At the r2SCAN with HSE06 band edges level, a Mo antisite on the Hf site in β-hafnium molybdate (in the growth that favours it most) (remark: further charges may be stable) shows a ΔH$_f$ (E$_F$ = E$_{VBM}$ + E$_g$/2) of 0.78 eV.
At the r2SCAN with HSE06 band edges level, Fe at the Zr position in ZrSr$_2$O$_4$ (Pbam, No. 55) (in the growth that favours it most) (remark: further charges may be stable) shows a ΔH$_f$ (E$_F$ = E$_{VBM}$ + E$_g$/2) of 0.81 eV.
According to r2SCAN with HSE06 band edges, a Ca antisite on the Zr site in Zr$_3$Ca$_2$O$_8$ (C2/m, No. 12) (site 2a at 0 0 0, in the growth that favours it most) (remark: further charges may be stable) has a ΔH$_f$ (E$_F$ = E$_{VBM}$ + E$_g$/2) of 0.81 eV.
At the r2SCAN with HSE06 band edges level, Cl at the O position in wolframite-type magnesium wolframate (P2/c, No. 13) (site 4g at 0.28 0.39 0.06, in the growth that favours it most) (remark: further charges may be stable) shows a ΔH$_f$ (E$_F$ = E$_{VBM}$ + E$_g$/2) of 0.81 eV.
At the r2SCAN with HSE06 band edges level, interstitial Rb in RbZn$_4$B$_3$O$_9$ (P2/c, No. 13) (in the growth that favours it most) (remark: further charges may be stable) shows a ΔH$_f$ (E$_F$ = E$_{VBM}$ + E$_g$/2) of 1.28 eV.
According to r2SCAN with HSE06 band edges, an O antisite on the N site in ZnBa$_3$ON$_2$ (P4/mmm, No. 123) (in the growth that favours it most) (remark: further charges may be stable) has a ΔH$_f$ (E$_F$ = E$_{VBM}$ + E$_g$/2) of 0.24 eV.
At the r2SCAN with HSE06 band edges level, Pb at the Ga position in IGZO (R3m, No. 160) (in the growth that favours it most) (remark: further charges may be stable) shows a ΔH$_f$ (E$_F$ = E$_{VBM}$ + E$_g$/2) of 0.89 eV.
At the r2SCAN with HSE06 band edges level, As at the Ti position in ordered PbZr$_{0.5}$Ti$_{0.5}$O$_3$ (R3m, No. 160) (in the growth that favours it most) shows a ΔH$_f$ (E$_F$ = E$_{VBM}$ + E$_g$/2) of 1.02 eV.
According to r2SCAN with HSE06 band edges, Tm on Mg's site in Mg2OSe (Pmmn) (site 2a at 0.25 0.25 0.17, in the growth that favours it most) (remark: further charges may be stable) has a ΔH$_f$ (E$_F$ = E$_{VBM}$ + E$_g$/2) of -0.10 eV.
At the r2SCAN with HSE06 band edges level, Al at the Si position in Li$_2$Rb$_2$SiO$_4$ (P$\bar{1}$, No. 2) (in the growth that favours it most) shows a ΔH$_f$ (E$_F$ = E$_{VBM}$ + E$_g$/2) of -0.14 eV.
According to r2SCAN with HSE06 band edges, interstitial Nb in SnNb2O6 (C2/c) (in the growth that favours it most) has a ΔH$_f$ (E$_F$ = E$_{VBM}$ + E$_g$/2) of 1.23 eV.
At the r2SCAN with HSE06 band edges level, interstitial Ca in zircon-type calcium chromate(VI) (in the growth that favours it most) (remark: further charges may be stable) shows a ΔH$_f$ (E$_F$ = E$_{VBM}$ + E$_g$/2) of 0.14 eV.